Computed values

formula, symmetry, case, method, remark, γ_surf [J m⁻²]
rhombohedral LiSc6RuI12(11-20) surface, R-3, -, r²SCAN+rVV10, -, 0.21
epsilon-Fe5Al8(110) surface, -, -, r²SCAN, -, 1.50
orthorhombic LaY2Si2Te(001) surface, Pmmn, -, r²SCAN, -, 0.20
orthorhombic NdCuO3(130) surface, Pnma, -, r²SCAN+U, may be polar, 1.26
tetragonal Mg15Hf16GeN32(100) surface, P-4m2, -, r²SCAN, -, 1.24
trigonal NiIn3(11-20) surface, P-3m1, no spin, RPBE, -, 0.50
orthorhombic Fe5GeSi2(111) surface, Cmcm, -, r²SCAN, -, 1.72
triclinic PbGe51(100) surface, P1, -, r²SCAN, may be polar, 0.99
TaOI3, C2/m, (30-2) surface, r²SCAN+rVV10, -, 0.14
cubic Sc4Mg23(110) surface, F-43m, -, r²SCAN, -, 0.84
triclinic ZnGa5HfN7(310) surface, P1, -, r²SCAN, -, 1.87
cubic NaBa12Ag6(100) surface, Im-3, -, r²SCAN, -, 0.39